{"formula": "tetragonal ZnSc2ZrN4", "sg": "I-4, tetragonal", "xc": "GGA-PBEsol", "Debye temperature from elastic constants [K]": 435.1}